First-principles data

β-trisilicon tetranitride, interstitial silicon, charge +3, spin 1/2, about Cs symmetry, nucleus: N with 4 Si at 1.77 to 1.93 Å, 1.93 Å from the atom with the most spin, mean of 2 alike / DD-PBE0 on HSE06 geometries / a_iso(¹⁴N) 3.30 MHz / ¹⁴N anisotropic hyperfine constant b (A∥ = a + 2b) 1.35 MHz / ¹⁴N NQCC 0.74 MHz / ∫(ρ↑ − ρ↓) dV over the atom's Voronoi cell 0.024 electrons
disilicon dinitride oxide in Cmc2₁, missing silicon atom, charge -1, spin 1/2, about C1 symmetry, nucleus: N with 2 Si at 1.71 Å, with the most spin / DD-PBE0 on HSE06 geometries (remark: this charge is never the stable one) / a_iso(¹⁴N) 28.0 MHz / ¹⁴N anisotropic hyperfine constant b (A∥ = a + 2b) 39.7 MHz / ¹⁴N NQCC 5.50 MHz / ∫(ρ↑ − ρ↓) dV over the atom's Voronoi cell 0.867 electrons
wurtzite gallium mononitride in P6₃mc, boron–vacancy defect pair (B_{Ga}–v_{Ga}), charge 0, spin 3/2, about C1 symmetry, nucleus: N with 3 Ga at 1.92 to 1.94 Å, 3.91 Å from the atom with the most spin / r2SCAN on HSE06 geometries (remark: in a test radical the isotropic part was over 25% off the all-electron value) / a_iso(¹⁴N) 19.0 MHz / ¹⁴N anisotropic hyperfine constant b (A∥ = a + 2b) 11.7 MHz
bixbyite indium sesquioxide, germanium–nitrogen defect pair (Ge_{In}–N_{O}), charge +3, spin 1/2, on the In site with 6 O at a mean 2.19 Å, about C1 symmetry, nucleus: N with 1 O at 1.35 Å and 1 Ge at 1.87 Å, part of the defect and with the most spin / DD-PBE0 on HSE06 geometries / a_iso(¹⁴N) 29.5 MHz / ¹⁴N anisotropic hyperfine constant b (A∥ = a + 2b) 36.1 MHz / ∫(ρ↑ − ρ↓) dV over the atom's Voronoi cell 0.701 electrons